Calculated properties

- YNi$_2$Al$_3$ in No. 191, (0001) surface, terminated by Y$_2$Al$_6$ over YNi$_6$Al$_3$: r²SCAN WF 4.23 eV
- Na$_4$CdU$_3$N$_8$ in No. 166, europium dopant on a sodium site (EuNa), at (0, 0, 0), Wyckoff 3a: r2SCAN with HSE06 band edges (remark: further charges may be stable) (+2/+1) charge transition level above the VBM 0.97 eV, (+2/+1) charge transition level below the CBM 1.30 eV, (+1/0) charge transition level above the VBM 1.35 eV, (+1/0) charge transition level below the CBM 0.93 eV
- PdAu$_4$In$_2$ in No. 65, (0 1 0) surface, terminated by a half layer of PdIn$_2$ over 4 Au: r²SCAN displacement of surface palladium atoms away from the middle of the slab -0.30 Å, displacement of surface indium atoms away from the middle of the slab -0.10 Å
- manganese sulfate in No. 63, (0 1 1) surface, terminated by 2 O over 2 O and S, from the bulk band edges: HSE ionization potential 8.21 eV
- CaMgP2O7 in P-1, (001) surface, ending in 2 O over O: r²SCAN energy of filled surface states above the top of the valence band 0.30 eV, tensile surface stress τ averaged over in-plane directions 1.7 N/m
- HfSiO4 in I41/amd, interstitial H: HSE total spin moment for q = +1 0 Bohr magnetons, total spin moment for q = -1 0 Bohr magnetons
- LaHPo in P-6m2, interstitial La: r2SCAN with HSE06 band edges (remark: further charges may be stable) number of unpaired electrons in the +3 charge state 0.00, number of unpaired electrons in the +2 charge state 1
- SrBi$_2$F$_{11}$ in No. 72: r²SCAN mean atomic volume 17.0 Å³ per atom
- TmPt$_2$Si$_2$ in No. 139, (1 0 3) surface, terminated by Pt over Si: r²SCAN tensile surface stress τ averaged over in-plane directions 1.6 N/m
- LuNb$_6$Cl$_{18}$ in No. 148, (10$\bar{1}$1) surface, terminated by Cl over 2 Cl, from the bulk band edges: r2SCAN+rVV10 ionization potential 5.64 eV
- aluminum nitride, lithium dopant on an aluminum site next to a titanium dopant on an aluminum site (LiAl–TiAl): HSE binding energy E$_b$ for Li$_{\mathrm{Al}}^{0}$ + Ti$_{\mathrm{Al}}^{+1}$ -> (Li$_{\mathrm{Al}}$-Ti$_{\mathrm{Al}}$)$^{+1}$ (energy released on pairing) 0.38 eV, binding energy E$_b$ for Li$_{\mathrm{Al}}^{-1}$ + Ti$_{\mathrm{Al}}^{+1}$ -> (Li$_{\mathrm{Al}}$-Ti$_{\mathrm{Al}}$)$^{0}$ (energy released on pairing) 0.87 eV, binding energy E$_b$ for Li$_{\mathrm{Al}}^{-2}$ + Ti$_{\mathrm{Al}}^{+1}$ -> (Li$_{\mathrm{Al}}$-Ti$_{\mathrm{Al}}$)$^{-1}$ (energy released on pairing) 1.36 eV, binding energy E$_b$ for Li$_{\mathrm{Al}}^{-2}$ + Ti$_{\mathrm{Al}}^{0}$ -> (Li$_{\mathrm{Al}}$-Ti$_{\mathrm{Al}}$)$^{-2}$ (energy released on pairing) 0.34 eV
- Ba3Ga3Si in Imm2, (101) surface, ending in half a plane of Ba over Ga, Ba and Si and, on the other side, ending in half a plane of Ba over Ga, Ba and Ga: r²SCAN average surface energy 0.70 J/m², mean surface stress (f$_{xx}$ + f$_{yy}$)/2 (tension positive) 0.4 N/m
- mu-Nb$_7$Co$_6$, (10$\bar{1}$1) surface, terminated by Nb over Co: r²SCAN WF 4.27 eV
- MgBeSn2P4 in I-4, Mg vacancy: r2SCAN with HSE06 band edges (remark: further charges may be stable) emission bandwidth at 300 K for hole capture by a center of charge -2 0.20 eV
- antiperovskite Ti$_3$InN, neutral titanium-site vacancy (VTi), titanium chemical potential at its upper limit: r²SCAN energy of formation with atoms fixed at their unrelaxed positions 1.64 eV, change in net magnetisation 2 Bohr magnetons
- In$_4$As$_3$P in No. 215, tin dopant on an indium site (SnIn), in the growth regime where the defect forms most readily: r2SCAN+rVV10 with HSE06 band edges ΔH$_f$ (E$_F$ = E$_{VBM}$ + E$_g$/2) -0.21 eV